First-principles data

uncovered (111) face of rhodium, Cl atom (in Cl2Si; bonded to Si) of reacted SiHCl3 (split into Cl2Si (on Rh), H (on Rh) and Cl (on Rh)), coverage 1.01 per nm² | r²SCAN+rVV10 (remark: other products may be lower) | r(Cl-Si) 2.05 Å | height relative to the topmost heavy atom of the surface before adsorption 3.6 Å
hydroxylated w-ZnO(101̄0), 3.0 OH_t + 3.0 OH_b + 3.0 H₂O per nm², Cl atom (in Cl5Si2; bonded to Si; one of 5 alike) of the adsorbed product of the step O-H* + Si2Cl6 → O-Si(SiCl3)Cl2* + HCl (SiCl3 = trichlorosilyl), coverage 0.75 per nm² | r²SCAN+rVV10 (remark: the product may have lower forms) | r(Cl-Si) 2.06 Å | height relative to the topmost heavy atom of the surface before adsorption 2.4 Å
hydroxylated m-ZrO₂(1̄11) at a bridging OH coverage of 4.5 nm⁻², Cl atom (bonded to Si) of intact adsorbed SiHCl3, coverage 0.75 per nm² | r²SCAN+rVV10 (remark: at best metastable, as a reacted form is lower; a bond of the surface opens) | r(Cl-Si) 2.13 Å | height relative to the topmost heavy atom of the surface before adsorption 2.9 Å
AlN(0001) with 0.75 ML OH and 0.25 ML H₂O together capping every top Al atom, Cl atom (bonded to Si; accepting 2 H bonds from O; one of 2 alike) of intact adsorbed SiCl4, coverage 1.00 per nm² | r²SCAN+rVV10 (remark: the slab has an unscreened polarization field; the surface is metastable, as it has a lower form; partly dissociated, with a bond stretched by over 18%; a bond of the surface opens) | r(Cl-Si) 2.39 Å | min. accepted H-bond length (H···A, donor O) 1.89 Å | height relative to the topmost heavy atom of the surface before adsorption 2.1 Å
Ru(0001), with a quarter layer of O in hcp hollows (2×2), Cl atom (in CH3ClSi; bonded to Si, and to Ru of the surface) of reacted SiMeCl3 (split into CH3ClSi (on O and Ru) and 2 × Cl (on Ru)), coverage 0.99 per nm² | r²SCAN+rVV10 (remark: other products may be lower) | r(Cl-Si) 2.24 Å | Cl(adsorbate)-Ru(surface) bond distance 2.53 Å | height relative to the topmost heavy atom of the surface before adsorption 1.3 Å